{"formula": "4H-SiC", "sg": "P63mc, #186", "case": "pair made of an interstitial H atom and Cl on the C site, 4H polytype, charge 0, Cs symmetry, local vibrational mode: the highest of 3, mainly a stretch of Si-H", "xc": "PBEsol at r2SCAN's lattice", "mode frequency (harmonic) [1/cm]": 2103}
{"formula": "bare Ru(0001)", "case": "band of the C-H stretch of CH3 bonded to Ru and Si (the 3rd highest in wavenumber of 3 such; one mode per cell) at the reacting site before the step Cl* + SiMe3* → SiMe3Cl (earlier: SiMe3Cl dissociates at its bond to Cl), 1.0 nm² cell", "xc": "PBEsol", "remark": "such values missed their lab check in r2SCAN+rVV10", "harmonic normal-mode frequency [1/cm]": 2358}
{"formula": "α-Al2O3", "sg": "R-3c, #167", "case": "pair made of an interstitial H atom and Zn on the Al site, charge 0, C1 symmetry, local vibrational mode: the 3rd highest of 3, a bend or wag of H across its bond to O", "xc": "PBEsol at r2SCAN's lattice", "mode frequency (harmonic) [1/cm]": 1026}
{"formula": "hydroxylated bixbyite In2O3(111), with 3.4 bridging OH per nm²", "case": "band of the bend of OH bonded to three In (the higher in wavenumber of 2 such; 3 modes per cell), 1.8 nm² cell", "xc": "PBEsol", "remark": "such values missed their lab check in r2SCAN+rVV10", "harmonic vibrational frequency (intensity-weighted average) [1/cm]": 635}
{"formula": "gaseous P(O)H", "case": "name: hydridooxophosphorus", "xc": "ωB97X-D3(BJ)", "harmonic frequency 1 of 3 (lowest to highest) [1/cm]": 1022, "harmonic frequency 2 of 3 (lowest to highest) [1/cm]": 1272, "harmonic frequency 3 of 3 (lowest to highest) [1/cm]": 2181}
{"formula": "gaseous ZrFCl", "case": "name: chlorofluorozirconium", "xc": "ωB97X-D3(BJ)", "harmonic frequency 1 of 3 (lowest to highest) [1/cm]": 86, "harmonic frequency 2 of 3 (lowest to highest) [1/cm]": 389, "harmonic frequency 3 of 3 (lowest to highest) [1/cm]": 638}
{"formula": "low quartz (SiO2)", "case": "pair made of Ga on the Si site and C on the Si site, charge 0, C1 symmetry, local vibrational mode: the 2nd highest of 2", "xc": "r²SCAN", "remark": "its lab check passed, but had no case like this", "mode frequency (harmonic) [1/cm]": 1393, "harmonic frequency with ¹³C substituted for ¹²C at the defect C atom [1/cm]": 1360, "¹⁸O-labelled mode wavenumber in the harmonic approximation (label replacing one ¹⁶O at 1.30 Å from the C of the defect) [1/cm]": 1380}
{"formula": "gaseous SrH2⁻", "case": "doublet, anion of: strontium dihydride", "xc": "ωB97X-D3(BJ)", "harmonic frequency 1 of 3 (lowest to highest) [1/cm]": 396, "harmonic frequency 2 of 3 (lowest to highest) [1/cm]": 990, "harmonic frequency 3 of 3 (lowest to highest) [1/cm]": 1031}
{"formula": "monoclinic HfO2", "sg": "P21/c, #14", "case": "pair made of an interstitial H atom and Nb on the Hf site, charge 0, C1 symmetry, local vibrational mode: the 3rd highest of 3", "xc": "PBEsol at r2SCAN's lattice", "mode frequency (harmonic) [1/cm]": 940}
{"formula": "gaseous SbCl2⁻", "case": "singlet, anion of: antimony dichloride", "xc": "ωB97X-D3(BJ)", "remark": "a ground state's spin is unsure", "harmonic frequency 1 of 3 (lowest to highest) [1/cm]": 108, "harmonic frequency 2 of 3 (lowest to highest) [1/cm]": 297, "harmonic frequency 3 of 3 (lowest to highest) [1/cm]": 322}
{"formula": "GaN(0001), with three Cl for every four top Ga atoms", "case": "band of the Ga-Cl stretch of Cl bonded to Ga (mixed with the motion of the slab's own bonds; 3 modes per cell), slab model with a cell area of 1.0 nm²", "xc": "PBEsol", "remark": "the slab has an unscreened polarization field; less sure, as it couples to atoms that were held", "harmonic vibrational frequency (intensity-weighted average) [1/cm]": 395}
{"formula": "amorphous Si3N4 surface carrying 4.3 × 10¹⁴ NH2/cm² and 4.3 × 10¹⁴ NH/cm²", "case": "band of the bend of NH bonded to two Si (the 3rd highest in wavenumber of 3 such; one mode per cell), slab model with a cell area of 1.2 nm²", "xc": "rev-vdW-DF2", "remark": "such values missed their lab check in r2SCAN+rVV10; one small patch, and a learned potential made the glass", "harmonic normal-mode frequency [1/cm]": 960}
{"formula": "clean Si(001)-(2×1) surface", "case": "band of the antisymmetric Si-Cl stretch of Cl bonded to Si (one mode per cell) at the reacting site after the step SiH2Cl2(g) → SiHCl2* + H* (at the two atoms of one dimer (bare Ge and bare Ge)), slab model with a cell area of 2.4 nm²", "xc": "PBEsol", "remark": "the product may have lower forms", "harmonic normal-mode frequency [1/cm]": 559}
{"formula": "gaseous TaO2Cl", "case": "name: chlorodioxotantalum", "xc": "ωB97X-D3(BJ)", "harmonic frequency 1 of 6 (lowest to highest) [1/cm]": 144, "harmonic frequency 2 of 6 (lowest to highest) [1/cm]": 174, "harmonic frequency 3 of 6 (lowest to highest) [1/cm]": 326, "harmonic frequency 4 of 6 (lowest to highest) [1/cm]": 412, "harmonic frequency 5 of 6 (lowest to highest) [1/cm]": 968, "harmonic frequency 6 of 6 (lowest to highest) [1/cm]": 1032}
{"formula": "gaseous CHI", "case": "name: iodomethylene", "xc": "ωB97X-D3(BJ)", "remark": "a ground state's spin is unsure", "harmonic frequency 1 of 3 (lowest to highest) [1/cm]": 639, "harmonic frequency 2 of 3 (lowest to highest) [1/cm]": 919, "harmonic frequency 3 of 3 (lowest to highest) [1/cm]": 3016}
{"formula": "monoclinic HfZrO4", "sg": "Pc, #7", "case": "pair made of an interstitial H atom and Al on the Hf site, polar orthorhombic phase, Hf and Zr in alternate (001) planes, charge -2, C1 symmetry, local vibrational mode: the 3rd highest of 3", "xc": "HSE06 at r2SCAN's lattice", "harmonic vibrational frequency (96-site supercell, single k-point) [1/cm]": 1105}
{"formula": "zircon-type HfSiO4", "case": "pair made of an interstitial H atom and P on the Si site, charge 0, Cs symmetry, local vibrational mode: the 3rd highest of 6, a bend or wag of H across its bond to P", "xc": "HSE06 at r2SCAN's lattice", "remark": "may lie within the host's longitudinal optical band", "mode frequency (harmonic) [1/cm]": 1133}
{"formula": "Ge(100)-2×1 saturated with one OH and one H per dimer (OH groups aligned on one side of the row)", "case": "gain peak (mostly the rock of CH3 bonded to N; the lower in wavenumber of 2 such) in the infrared difference spectrum (after less before, reacting groups only, field normal to the surface, 20 cm-1 line width) of the step O-H* + Hf(NMe2)4 → O-Hf(NMe2)3* + HNMe2, slab model with a cell area of 1.3 nm²", "xc": "r2SCAN+rVV10", "remark": "the product may have lower forms", "harmonic normal-mode frequency [1/cm]": 1079}
{"formula": "gaseous Cu(NH2)⁺", "case": "doublet, cation of: amidocopper", "xc": "ωB97X-D3(BJ)", "harmonic frequency 1 of 6 (lowest to highest) [1/cm]": 467, "harmonic frequency 2 of 6 (lowest to highest) [1/cm]": 617, "harmonic frequency 3 of 6 (lowest to highest) [1/cm]": 645, "harmonic frequency 4 of 6 (lowest to highest) [1/cm]": 1557, "harmonic frequency 5 of 6 (lowest to highest) [1/cm]": 3474, "harmonic frequency 6 of 6 (lowest to highest) [1/cm]": 3561}
{"formula": "(0001) facet of hexagonal wurtzite ZnO hydroxylated to 5.6 bridging OH sites per nm²", "case": "band of the bend of OH bonded to three Zn (the higher in wavenumber of 2 such; 9 modes per cell), slab model with a cell area of 1.1 nm²", "xc": "r2SCAN+rVV10", "remark": "such values missed their lab check in r2SCAN+rVV10; the slab has an unscreened polarization field", "harmonic vibrational frequency (intensity-weighted average) [1/cm]": 590, "harmonic frequency ω of the deuterated analog (D for H) [1/cm]": 442}